Within a mean-field microkinetic model on r2SCAN+rVV10//rev-vdW-DF2 (worse than guessing on published processes), thermal ALD of Mo on Mo(321) using MoO2I2 and N2H4 (doses: 10 Pa for 2 s then 100 Pa for 10 s, with 5 s purges) (remark: this model missed its lab check; every site acts as a step edge in the model; saturation is unsure, as dense layers rebuild the surface; no growth of Mo, with solid MoO2 favoured; that may be false, as this functional puts deposition too far uphill) is found to have a net Mo GPC at 400 °C of 0.00 atoms/nm².